crystal  space group  case  functional  remark  result
4H-SiC (P63mc) doped with vanadium to 1.3×10²¹ cm⁻³ (2.78% of the silicon sites)  -  neutral dopant in a periodic supercell, quasi-cubic site with 4 C neighbors, undoped r2SCAN lattice parameters, C$_{s}$ site symmetry, without SOC  r2SCAN  not checked against measurements; another form is close in energy, and other methods may prefer it  VBM shift upon doping, with host-core alignment -0.084 eV; fraction of spectral weight preserved at the valence band edge 92 %; VBM weight on V 1.3 %; minority-minus-majority spin splitting of the valence band maximum (VBM) 0.005 eV; doping-induced conduction band edge shift (aligned at the host cores) -0.030 eV; remaining spectral weight at the bottom of the conduction band 75 %
amorphous oxide of Ga and Zn in the atomic ratio 1:2  -  Ga atom (bonded to 4 O; 3.64 Å from the defect) at interstitial H (charge -1; as H on metal; nearest metals Zn at 1.6 Å, Zn at 2.0 Å, Zn at 2.7 Å, Zn at 2.9 Å and Zn at 3.0 Å)  r2SCAN  such values missed their lab check; a learned potential made the glass; usually not the lowest form at this charge; includes a lasting rearrangement of the glass  ⁷¹Ga C_Q 13.2 MHz; η (EFG) 0.31
HfZrO$_{4}$  #7  pair made of Hf-site Y and Hf-site Al, polar o-phase, (001) planes stacked Hf/Zr/Hf/Zr, q = -2  r2SCAN  -  Bader charge of one O atom 3.2 Å from the defect center -1.34 e; avg. Bader charge (2 O sites, 3.4 Å from defect center) -1.33 e; partial charge q from Bader analysis of one O atom 3.5 Å away from the defect center, the lower in signed value of 2 types there -1.43 e; Bader charge of one O atom 3.5 Å from the defect center (higher value of the 2 types at that distance) -1.27 e; Bader charge of one O atom 3.9 Å from the defect center -1.33 e; Bader charge of one Hf atom 4.2 Å from the defect center 2.64 e
Si(001) 2x1 (rest of the surface covered with Cl)  -  reaction Ga(CH3)3(g) → Ga(CH3)2* + CH3* (dissociative adsorption) at the two atoms of one dimer (bare Si and bare Si), A$_{cell}$ = 2.36 nm²  RPBE//r2SCAN+rVV10  not checked against measurements  energy change on reactant adsorption (adsorbed minus separated) -0.37 eV; energy change on forming the product from the separated reactants -1.89 eV
bixbyite In$_{2}$O$_{3}$  #206  pair made of an In monovacancy and In-site Ga, 6-fold O-coordinated In site (mean distance 2.19 Å) and 6-fold O-coordinated In site (mean distance 2.19 Å), total magnetic moment 3 μB for q = +2 and 2 μB for q = +1  r2SCAN  the same atoms are lower as another defect; from an extrapolated curve; such values missed their lab check  structural relaxation energy of the q = +2 state from the atomic positions of the q = +1 state 0.75 eV; mean number of phonons emitted (Huang–Rhys factor) on relaxing in charge state +2 from the charge +1 geometry 27
bare NiSi(010), in the setting Pnma, whose b is the shortest axis  -  C atom (bonded to 3 H and Si; one of 6 alike) of intact adsorbed SiMe3(NHSiMe3), coverage 0.44 per nm²  PBEsol ΔSCF on r2SCAN+rVV10 geometries  not checked against measurements; the thin slab distorts; the surface is metastable, as it has a lower form; at best metastable, as a reacted form is lower  core-level C 1s binding-energy shift (relative to C bonded to 3 H and Si in gaseous SiMe3(NHSiMe3), after adding the adsorbate-free surface's work function) -0.82 eV
rhombohedral perovskite LaAlO$_{3}$  -  In diffusing interstitially, path: the lowest for long-range travel within one plane, charge +1  r2SCAN  rough, as the host's stress is far from linear; depends on the cell's size; a rival form or path lies close; not checked against measurements  volume of migration, defined as +∂E$_{m}$/∂p 6.1 Å^3; strain derivative of the migration barrier for biaxial strain in the (001) plane (tensile positive) -255 meV/%; lower limit over orientations of the slope of hopping barrier versus tensile strain, uniaxial loading along [100] -318 meV/%; max. dE_m/dε over orientations (uniaxial stress ∥ [100], tensile ε > 0) 79 meV/%
cubic GaP  -  Ga-site Cr, charge -2, spin 5/2, about Td symmetry, nucleus: Cr with 4 P at 2.40 Å, part of the defect and with the most spin  HSE06  -  N↑ − N↓ in the atom's Voronoi cell 4.261 electrons; s contribution to the site's PAW-sphere spin magnetisation 0.039 electrons; l = 1 component of the spin population in the atom's PAW sphere 0.076 electrons; N$_{d}$↑ − N$_{d}$↓ in the atom's PAW sphere 3.744 electrons
clean GaN(10-10)  -  band of the antisymmetric C-H stretch of CH3 bonded to N (4 modes per cell) at the reacting site after the step SiMe3(NMe2) → SiMe3* + NMe2*, 1.0 nm² per periodic cell  r2SCAN+rVV10  the product may have lower forms  intensity-weighted ⟨ν̃_harm⟩ 2977 cm⁻¹; ν$_{anh}$ (Morse estimate) 2839 cm⁻¹; harmonic wavenumber ν̃ of the deuterated analogue (D instead of H) 2204 cm⁻¹
hydroxylated (101) face of α-cristobalite SiO$_{2}$ with 4.9 OH nm⁻² present as single silanols  -  band of the bend of OH bonded to Hf and Si (the lower in wavenumber of 2 such; one mode per cell) at the reacting site before the step Hf-O-H* + InMe3 → Hf-O-InMe2* + CH4 (earlier: HfCl4 binds at O-H and loses Cl as HCl, then H2O replaces the grafted group's Cl with OH, releasing HCl (three times)), 1.6 nm² per periodic cell  PBEsol  not checked against measurements; less sure, as it couples to atoms that were held  out-of-plane IR intensity per cell 24 km/mol
clean (111) surface of rhodium  -  C atom (in CH3; bonded to 3 H, and to 3 Rh of the surface) of the adsorbed product of the step NMe2* → NMe* + CH3* (earlier: NMe2 is adsorbed alone), surface coverage 1.01 nm⁻²  r2SCAN on r2SCAN+rVV10 geometries  the product may have lower forms  Bader charge on C in the ground state -0.40 e; atoms-in-molecules (AIM) charge on C with the core vacancy present and its charge counted -1.15 e; Bader electrons gained by the adsorbate upon core-hole creation (overestimates the charge transfer) 0.73
cubic BAs  #216  pair made of As-site C and As-site C, charge 0, Cs symmetry, local vibrational mode: the 9th highest of 12 found about its light atoms, in a phonon gap  r2SCAN  its lab check passed, but had no case like this; the structure may be metastable in r2SCAN; a nearby empty level may soften the modes too much; further local modes may be missing  ¹²C→¹³C isotope shift of the harmonic frequency with both defect C atoms substituted -6.1 cm⁻¹
clean (0001) surface of ruthenium  -  band of the rock of CH3 bonded to N (the highest in wavenumber of 3 such; one mode per cell) at the reacting site before the step SiMe3* → SiMe2* + Me* (earlier: SiMe3(NMe2) dissociates at its bond to NMe2), 1.0 nm² per periodic cell  rev-vdW-DF2  not checked against measurements  out-of-plane IR intensity per cell 2.0 km/mol
I* on Ir(111) in the presence of 2.5 adsorbed Me-amd per nm²  -  1.61 nm² cell, Me-amd: N,N'-dimethylacetamidinate  rev-vdW-DF2  this method missed its lab check on clean surfaces; the clean surface's cell may differ in width  adsorption energy relative to that on the clean surface (positive = destabilized) 0.15 eV
cubic diamond (C)  -  pair made of H in an interstitial position and a substitutional Sn impurity, M$_{tot}$ = 1 μ_B at q = 0, M$_{tot}$ = 0 μ_B at q = -1  r2SCAN  the pair isn't bound at some charges; from an extrapolated curve; such barriers missed their lab check, and real ones can be far lower  ΔE$_{b}$ for electron capture, q = 0 (classical, from potential energy curves along the configuration coordinate) 0.73 eV
amorphous In-Zn oxide (In:Zn = 5:1)  -  In atom (bonded to 5 O; to 6 O without the defect; 2.54 Å from the defect) at an O vacancy (charge +2; the missing O was bonded to 2 In and 1 Zn; nearest metals Zn at 2.3 Å, In at 2.5 Å, In at 2.9 Å, Zn at 3.2 Å and In at 3.2 Å)  LAK on r2SCAN geometries  such values missed their lab check, which had only other elements; a learned potential made the glass; the sign means little, as η is near 1  ¹¹⁵In quadrupolar coupling constant C_Q -229 MHz
a bilayer of ZrSSe (Se-Zr-S from the bottom) on PtSe2 midway between AbC AbC and AbC BcA stacking  -  sites lettered from the bottom, anions in capitals, strained to a common lattice  optB86b-vdW  not checked against measurements; sensitive to the choice of valence shells  interlayer sliding energy measured from the AbC AbC registry 37.75 meV per unit cell; interlayer distance between facing atomic planes 3.108 Å
AlI3 adsorbed on Al/Sc-terminated Al3Sc(111) precovered with 7.7 Br per nm²  -  1.16 nm² cell  RPBE//rev-vdW-DF2  the same calculation in rev-vdW-DF2 missed its lab check on clean surfaces  surface binding energy of the adsorbate, E$_{b}$ (negative if bound) 0.25 eV
reaction Si2Cl6* → 2 SiCl3* on Si-terminated IrSi(011) (axes b < a < c) precovered with 7.6 Si per nm²  -  slab cell with a surface area of 1.57 nm²  r2SCAN+rVV10//rev-vdW-DF2  the same calculation in rev-vdW-DF2 missed its lab check on clean surfaces' barriers; only an estimate, as no saddle converged; the clean surface's value is doubtful; it binds differently on the clean surface  E$_{TS}$(covered) − E$_{TS}$(clean), both relative to the gas phase 0.55 eV
monoclinic HfO$_{2}$(-111), initially bare, with O replaced by 2 Cl at 5.3 per nm²  -  recoil ejection of HfCl2 from the surface, HfCl$_{2}$ with its shared ligands kicked outward normal to the surface, its Hf bonded to 4 surface O atoms and its Cl atoms making 2 bonds to surface Hf, Hf 5.73 Å under the uppermost atom, 1.31 nm², 0 K  r2SCAN+rVV10 on r2SCAN geometries  not checked against measurements  frozen-fragment dissociation energy for loss of neutral HfCl$_{2}$ 18.86 eV
gaseous n-C4H10  -  name: butane  G0W0@ωB97X-D3(BJ)//ωB97X-D3(BJ)  -  ionization energy of occupied level 7, counted from the highest, degenerate levels grouped 14.8 eV; ionization energy of occupied level 8, counted from the highest, degenerate levels grouped 16.2 eV; ionization energy of occupied level 9, counted from the highest, degenerate levels grouped 19.4 eV
shorted metal-ferroelectric-metal structure of Pca2_1 HfO$_{2}$(001) with Ti-terminated TiN(111) as top and bottom electrodes  -  8 cation planes thick, rock-salt TiN strained to fit the film, abrupt single-domain model, polarization counted from cubic fluorite, with 1 O removed for each outermost cation at its top interface, polarized away from the top interface  RPBE on r2SCAN+rVV10 geometries  not checked against measurements  ΔΦ$_{Bn}$ (top interface, vs. stoichiometric interface) 0.18 eV
pristine β-Ga$_{2}$O$_{3}$(010)  -  C atom (bonded to 3 H and N; 2.3 Å above the adsorbate-free surface's top heavy atom) of intact adsorbed HfCp(NMe2)3, surface coverage 0.73 nm⁻²  r2SCAN ΔSCF on r2SCAN+rVV10 geometries  its lab check passed, but had no case like this; the surface is metastable, as it has a lower form; partly dissociated, with a bond stretched by over 18%; a bond of the surface opens  C 1s BE (vs. E$_{vac}$ of the adsorbate-free surface, one-point calibration to experiment) 290.50 eV
isolated Ti_ad on Pt(111) (biaxial tension, ε = 1.5%)  -  -  transition-state theory on r2SCAN+rVV10 with PBEsol's prefactor  not checked against measurements; the slab's magnetism may be an artefact  per-path rate constant for hopping in the lowest-barrier direction at 25 °C 6.1e+07 s⁻¹; per-path rate constant for hopping in the lowest-barrier direction at 100 °C 5.7e+08 s⁻¹; per-path rate constant for hopping in the lowest-barrier direction at 250 °C 7.3e+09 s⁻¹; per-path rate constant for hopping in the lowest-barrier direction at 400 °C 3e+10 s⁻¹